r²SCAN predicts that InGa3Se4 (space group P3m1) (-1.5% biaxial strain in the (0001) plane, other dimensions held) (remark: doubtful) has an effective mass of electrons of 0.13 m_e. rev-vdW-DF2 predicts that ordered HfS$_{1.2}$Se$_{0.8}$ (space group Cm) (-3% equibiaxial strain in (001), other strain components zero) (remark: doubtful: the gap is so narrow that the bands may be inverted) has an effective mass of electrons of 0.38 m_e. r²SCAN gives InAl$_{2}$N$_{3}$ (space group Cmc2$_{1}$) (+1% biaxial strain parallel to (001)) an effective mass of electrons of 0.27 m_e. PBEsol predicts that PbSrTi$_{2}$O$_{6}$ (space group Amm2) (constrained to the BaSrTi$_{2}$O$_{6}$ lattice) has an effective mass of electrons of 0.74 m_e. PBE predicts that Bi$_{2}$FeAlO$_{6}$ (space group R3) (remark: doubtful) has an effective mass of electrons of 8.00 m_e. GLLB-SC gives ferroelectric lithium niobate (-3% biaxial strain parallel to (11$\bar{2}$0)) (remark: doubtful) an effective mass of electrons of 1.32 m_e. PBEsol gives Ba2LaNbO6 (space group C2/m) (-1.2% biaxial strain in the (001) plane) an effective mass of electrons of 0.78 m_e. PBE predicts that ZrSi5N8 (space group Pm) has an effective mass of electrons of 1.15 m_e. r2SCAN+D3(BJ) gives LiBiSCl$_{2}$ (space group Cmcm) an effective mass of electrons of 0.42 m_e. GLLB-SC gives Mg$_{2}$Cd$_{4}$Se$_{3}$Te$_{3}$ (space group P3m1) an effective mass of electrons of 0.14 m_e. PBE+D3(BJ) gives LiAgCl$_{2}$ (space group R$\bar{3}$m) (-3% [0001] uniaxial strain, lateral dimensions fixed) an effective mass of electrons of 0.38 m_e. PBE+D3(BJ) gives InGa3Se3S (space group P3m1) (-1.2% biaxial strain in the (0001) plane) an effective mass of electrons of 0.13 m_e. vdW-DF-cx predicts that Ba2SrTi3O9 (space group Pmm2) has an effective mass of electrons of 0.63 m_e. optB88-vdW gives CuScCl$_{4}$ (space group P2/m) (remark: doubtful) an effective mass of electrons of 1.79 m_e. r2SCAN+D3(BJ) gives moschelite (mercurous iodide) (space group I4/mmm) (uniaxial [100] strain of -0.75%) an effective mass of electrons of 0.21 m_e. LDA predicts that Ge$_{2}$SbScTe$_{5}$ (space group P3m1) (remark: doubtful: the gap is so narrow that the bands may be inverted) has an effective mass of electrons of 0.43 m_e. PW91 predicts that InAlO$_{3}$ (space group Cm) (uniaxial [001] strain of -0.75%) has an effective mass of electrons of 0.25 m_e. revPBE predicts that KYHf$_{2}$O$_{6}$ (space group Amm2) (constrained to the KLaHf$_{2}$O$_{6}$ lattice) has an effective mass of electrons of 1.30 m_e. PBEsol predicts that CSiO$_{4}$ (space group I4$_{1}$md) (uniaxial [110] strain of -2.4%) has an effective mass of electrons of 0.48 m_e. LDA predicts that Cs2NaYCl6 (space group Fm-3m) (at 1.5 GPa) has an effective mass of electrons of 1.29 m_e. PBEsol predicts that ordered Sc$_{0.6}$In$_{0.4}$N (space group R$\bar{3}$m) has an effective mass of electrons of 0.37 m_e. PBEsol predicts that LuAlHfO$_{5}$ (space group Amm2) has an effective mass of electrons of 0.51 m_e. PBEsol gives Sr$_{2}$HgB$_{2}$O$_{6}$ (space group R$\bar{3}$m) (constrained to the Ba$_{2}$HgB$_{2}$O$_{6}$ lattice) an effective mass of electrons of 0.37 m_e. revPBE+D3(BJ) predicts that antimony trisulfide (Sb$_{2}$S$_{3}$) (space group C2/m) (uniaxial [100] strain of -3%) (remark: doubtful: the k-points may have missed a band edge, or a crossing of bands) has an effective mass of electrons of 0.22 m_e. LDA predicts that ordered Mg$_{0.2}$Cd$_{0.8}$Se$_{0.4}$Te$_{0.6}$ (space group I$\bar{4}$m2) has an effective mass of electrons of 0.07 m_e. PBE predicts that a sheet of ScBiSb2Se2Te4 (+3% uniaxial strain along a shortest lattice vector, other dimensions held) has an effective mass of electrons of 0.18 m_e. PBE predicts that a sheet of AgInI2 (remark: doubtful: the k-points may have missed a band edge, or a crossing of bands) has an effective mass of electrons of 0.60 m_e. r²SCAN predicts that BiScN$_{2}$ (space group C2/m) has an effective mass of electrons of 0.44 m_e. WC predicts that α-cesium fluorosulfite (-3% equibiaxial strain in (001), other strain components zero) (remark: doubtful: the k-points may have missed a band edge, or a crossing of bands) has an effective mass of electrons of 3.64 m_e. PBE predicts that Ge3Sc2Se3Te3 (space group C2/m) (-0.8% uniaxial strain along [001]) (remark: doubtful: the gap is so narrow that the bands may be inverted) has an effective mass of electrons of 0.59 m_e. r2SCAN+D3(BJ) gives NaCuCl2 (space group P4/mmm) an effective mass of electrons of 0.32 m_e. PBE gives ordered W$_{0.5}$Mo$_{0.5}$SeTe (space group Imm2) (uniaxial [001] strain of +1%) an effective mass of electrons of 0.52 m_e.